DFT results

tetragonal Ba$_{2}$F$_{2}$GaGe$_{3}$ (P-4m2), wavelength: 633, thickness: 10 by DFT (PBEsol) -> minimum plasma frequency over polarization directions 0.10 eV, reflectivity at 633 nm 40 %, plasmonic quality factor −ε$_{1}$/ε$_{2}$ at 633 nm 0.00, lightness L* 69, CIELAB a* 3, CIE b* -5
trigonal K$_{3}$LiO$_{8}$S$_{2}$ (P-3m1) by r2SCAN meta-GGA -> magnetic moment per atom 0.00 μB per atom
CsBr2Cl (P2/m), gap: HSE06, wavelength: 589, thickness: 500 by r2SCAN+rVV10 with independent particles and HSE06's gap, where absorption reaches 1 per μm (remark: by direct transitions alone, 0.22 eV above the indirect gap) -> photon energy at α = 1 × 10⁴ cm⁻¹ 3.32 eV
cubic AlGePt (F-43m) by r2SCAN meta-GGA -> formation energy per atom -0.69 eV atom⁻¹
rhombohedral CaMgTe$_{2}$ (R-3m) by DD-r2SCANH with spin-orbit coupling -> DD-r2SCANH minimum direct gap minus fundamental gap 0.96 eV
tetragonal HfGeO$_{4}$ (hafnium germanate) (I4$_{1}$/a) by r2SCAN meta-GGA -> ε(0) 16.2
tetragonal Cs$_{2}$FH$_{4}$HgRb (I4/mcm) by DD-RSH-CAM with spin-orbit coupling -> calculated minimum direct energy gap less the fundamental gap with the dielectric-dependent range-separated hybrid DD-RSH-CAM 0.00 eV
cubic NiPS (P2$_{1}$3) by r2SCAN meta-GGA (remark: the magnetic order is undecided) -> largest atom-resolved magnetic moment 0.45 Bohr magnetons, magnetic polarization J 0.15 T, modulus of the electron spin polarization P(E$_{F}$) 45 %, energy advantage of parallel spin alignment over the best alternative arrangement 2 meV per magnetic atom
monoclinic Rb$_{2}$U$_{2}$O$_{7}$ (rubidium diuranate) (C2/m) by HSE06 hybrid DFT -> calculated band gap E$_{g}$ 3.50 eV
tetragonal NbSbSi (P4/nmm) by r2SCAN meta-GGA -> spectral bandwidth of optical hyperbolicity 0.00 eV, CIELAB chroma C*$_{ab}$ 6, lightness L* 75, CIELAB a* 1, CIE b* -6, minimum plasma frequency over polarization directions 2.36 eV
orthorhombic C$_{2}$N$_{7}$Na$_{3}$Rb$_{2}$ (Fmmm) by DFT (PBEsol) -> calculated smallest direct gap 3.12 eV
trigonal IrKTe$_{2}$ (P-3m1) by HSE06 hybrid DFT -> calculated smallest direct gap 1.86 eV